* CPb3 in P-4m2, (001) in-plane biaxial strain of +3%: DFT (PBEsol) (remark: doubtful) energy relative to the unstrained structure 8.894 meV per atom
* ordered Si0.5Ge0.5 in Imm2, (001) in-plane biaxial strain of -1%: GFN1-xTB (tight binding) energy relative to the unstrained structure 1.856 meV per atom, mean biaxial stress (tension positive) -1.230 GPa
* ordered GaP0.6As0.4 in R3m, (0001) in-plane biaxial strain of -0.75%: vdW-DF2 energy relative to the unstrained structure 1.228 meV per atom, mean biaxial stress (tension positive) -1.092 GPa
* MgZn5Se6 in P3m1, (10-10) in-plane biaxial strain of -0.8%: CHGNet 0.3.0 (machine-learned potential) energy relative to the unstrained structure 0.591 meV per atom, mean biaxial stress (tension positive) -0.485 GPa
* quartz-type beryllium difluoride in P3_121, strained +1.5% in shear between [11-20] and [0001]: MACE-MPA-0+D3(BJ) (machine-learned potential) energy relative to the unstrained structure 0.275 meV per atom, shearing stress 0.498 GPa
* InGaNAs in R3m, +2% axial strain along [0001] at fixed cross-section: SevenNet-l3i5 (machine-learned potential) energy relative to the unstrained structure 3.172 meV per atom, σ_uniaxial (tensile > 0) 2.524 GPa
* V2HfTa2C5 in Immm, (010) in-plane biaxial strain of +0.8%: DFT (PBEsol) energy relative to the unstrained structure 2.740 meV per atom, mean biaxial stress (tension positive) 5.800 GPa
* scandium orthoaluminate in Cm, (100) in-plane biaxial strain of -1%: rigid-ion Morse (force field) energy relative to the unstrained structure 1.305 meV per atom, mean biaxial stress (tension positive) -1.905 GPa
* Ag8SnSe6 in Pmn2_1, +3% biaxial strain parallel to (001), zero out-of-plane strain: DFT (r2SCAN) energy relative to the unstrained structure 11.46 meV per atom, mean biaxial stress (tension positive) 2.545 GPa
* tungsten(IV) sulfide, two-dimensional (2D) nanosheet, uniaxially strained by +1% along a shortest lattice vector: DFT (PBE) energy relative to the unstrained structure 1.220 meV per atom, 2D uniaxial stress σ (positive in tension) 1.314 N/m
* plumbous chloride, two-dimensional (2D) nanosheet, uniaxially strained by +0.5% along a shortest lattice vector: PET-OMAD-S (machine-learned potential) energy relative to the unstrained structure 0.052 meV per atom, 2D uniaxial stress σ (positive in tension) 0.068 N/m
* In4Ga4P5As3 in Cm, under uniaxial strain of +1.6% in the [010] direction: SevenNet-l3i5 (machine-learned potential) energy relative to the unstrained structure 1.741 meV per atom, σ_uniaxial (tensile > 0) 1.415 GPa
* Na2Nb3S6 in R32, under uniaxial strain of +1% in the [0001] direction: DFT (PBEsol) energy relative to the unstrained structure 0.333 meV per atom, σ_uniaxial (tensile > 0) 0.810 GPa
* Sn2GeTe3 in P-3m1, under uniaxial strain of +2.4% in the [1-100] direction: PET-OMAD-S (machine-learned potential) energy relative to the unstrained structure 2.139 meV per atom, σ_uniaxial (tensile > 0) 0.969 GPa
* tungstia in Pm-3m, +1% biaxial strain parallel to (001), zero out-of-plane strain: PET-OMAD-S (machine-learned potential) energy relative to the unstrained structure 5.467 meV per atom, mean biaxial stress (tension positive) 6.177 GPa
* 19H-SiC in P3m1, +1% biaxial strain in the (10-10) plane: DFT (PBE) energy relative to the unstrained structure 2.977 meV per atom, mean biaxial stress (tension positive) 5.170 GPa
* ordered Ga0.5Al0.5P in R3m, +3% axial strain along [1-100] at fixed cross-section: GFN1-xTB (tight binding) energy relative to the unstrained structure 7.523 meV per atom, σ_uniaxial (tensile > 0) 3.571 GPa
* Mg3Zn5S7Se in P3m1, +2% biaxial strain in the (11-20) plane, other dimensions held: DFT (PBEsol) energy relative to the unstrained structure 7.376 meV per atom, mean biaxial stress (tension positive) 2.903 GPa
* B1 lithium chloride, (001) in-plane biaxial strain of +2%: DFT (PBEsol) energy relative to the unstrained structure 2.612 meV per atom, mean biaxial stress (tension positive) 1.225 GPa
* SiGe2N4 in P2_1/m, (010) in-plane biaxial strain of +1%: DFT (PBEsol) energy relative to the unstrained structure 3.141 meV per atom, mean biaxial stress (tension positive) 4.456 GPa
* In2GeSiO7 in Cm, -2.25% biaxial strain in the (001) plane, other dimensions held: DFT (PBEsol) (remark: doubtful) energy relative to the unstrained structure 12.10 meV per atom
* ordered Hg0.5Zn0.5Se in P3m1, under uniaxial strain of -1% in the [0001] direction: Stillinger-Weber (force field) energy relative to the unstrained structure 0.507 meV per atom, σ_uniaxial (tensile > 0) -0.639 GPa
* W2TeO9 in Cmmm, -3.6% axial strain along [001] at fixed cross-section: PET-OMat-S (machine-learned potential) energy relative to the unstrained structure 37.20 meV per atom, σ_uniaxial (tensile > 0) -22.89 GPa
* ordered CdS0.8Te0.2 in R3m, under uniaxial strain of -1.5% in the [0001] direction: DFT (PBEsol) energy relative to the unstrained structure 1.319 meV per atom, σ_uniaxial (tensile > 0) -0.959 GPa